Calculated properties

crystal, space group, system, functional, result
Si3GeSn2, Imm2, -1% uniaxial strain along [010], PBEsol, "energy relative to the unstrained cell 0.925 meV/atom; uniaxial stress, positive in tension -1.123 GPa"
ordered In₀.₆Ga₀.₄N, Cm, +0.75% uniaxial strain along [010], PBEsol, "energy relative to the unstrained cell 0.431 meV/atom; uniaxial stress, positive in tension 1.398 GPa"
CsGeI₂Br, Pmmm, +1.6% biaxial strain in the (001) plane, PBE, "energy relative to the unstrained cell 2.270 meV/atom; mean in-plane stress, positive in tension 0.564 GPa"
Ru2CuAl6, C2/m, +4.5% shear strain between [010] and [100], PET-MAD-S 1.6 (machine-learned potential), energy relative to the unstrained cell 10.68 meV/atom; shear stress 5.556 GPa
cubic GaAs, -, "+2% biaxial strain in the (110) plane, other dimensions held", GFN1-xTB (tight binding), "energy relative to the unstrained cell 7.677 meV/atom; mean in-plane stress, positive in tension 2.433 GPa"
ordered Ge₀.₂₅Si₀.₇₅O₂, C2, +2.4% uniaxial strain along [010], rigid-ion Morse (force field), "energy relative to the unstrained cell 1.034 meV/atom; uniaxial stress, positive in tension 0.893 GPa"
ordered GeS₀.₂Te₀.₈, Cm, -1.2% biaxial strain in the (001) plane, PET-OMAD-S (machine-learned potential), "energy relative to the unstrained cell 1.367 meV/atom; mean in-plane stress, positive in tension -0.721 GPa"
ordered Ba₀.₅Sr₀.₅HfO₃, Pmm2, +2.4% uniaxial strain along [001], PBE, "energy relative to the unstrained cell 5.197 meV/atom; uniaxial stress, positive in tension 4.784 GPa"